DFT results

crystal, system, method, remark, result
clean Si(111)-(2×2) with adatoms, "reaction SiH3CH3(g) → SiH2CH3* + H* (dissociative adsorption; SiH2CH3 goes to the Si rest atom and H to the Si adatom) at an adatom and the nearest rest atom (bare Si and bare Si), 1.54 nm² surface cell", transition-state theory on HSE06-D3(BJ)//r2SCAN+rVV10, r2SCAN+rVV10 missed its lab check on barriers, "log10 r (r in s⁻¹ per free site), from the gas phase at 1 Torr and 400 °C -0.3; log10 r (r in s⁻¹ per free site), from the gas phase at 1 Torr and 600 °C 0.4; log10 r (r in s⁻¹ per free site), from the gas phase at 1 Torr and 800 °C 0.8; log10 r (r in s⁻¹ per free site), from the gas phase at 1 Torr and 1000 °C 1.2; log10 k (s⁻¹) for barrier crossing from the adsorbed state, 400 °C 6.3; log10 k (s⁻¹) for barrier crossing from the adsorbed state, 600 °C 7.5"
α-cristobalite SiO2(101) with 4.9 single silanols per nm², "reaction O-HfCl3* + MeNH2 → O-HfCl2(NHMe)* + HCl (co-reactant's ligand exchange; following O-H* + HfCl4 → O-HfCl3* + HCl; the grafted Hf is bonded to one O and one OH of the surface), 1.63 nm² cell", transition-state theory on r2SCAN+rVV10, this method missed its lab check on barriers; a lower path may exist; the products lie above the transition state; the saddle may be that of another motion, "log10 r (r in s⁻¹ per free site), from the gas phase at 1 Torr and 300 °C -2.8; log10 r (r in s⁻¹ per free site), from the gas phase at 1 Torr and 400 °C -1.9; log10 k (s⁻¹) for barrier crossing from the adsorbed state, 100 °C -11.0; log10 k (s⁻¹) for barrier crossing from the adsorbed state, 200 °C -5.6; log10 k (s⁻¹) for barrier crossing from the adsorbed state, 300 °C -2.0; log10 k (s⁻¹) for barrier crossing from the adsorbed state, 400 °C 0.5"